{"formula": "added helium atom in amorphous MoN", "case": "mean over cells", "xc": "r2SCAN meta-GGA", "remark": "not checked against measurements; a learned potential made the glass", "zero-point correction to the solution energy at the most stable site (from He gas) [eV]": 0.09}
{"formula": "added argon atom in amorphous Ti37Al27C36", "case": "mean over cells", "xc": "r2SCAN meta-GGA", "remark": "not checked against measurements; a site's energy may be too low, if the glass itself settled; a most stable site has a host atom moved to another place, and a lower one may have been missed; the glass itself settled at a site, which makes this unsure; a learned potential made the glass", "zero-point correction to the solution energy at the most stable site (from Ar gas) [eV]": 0.03}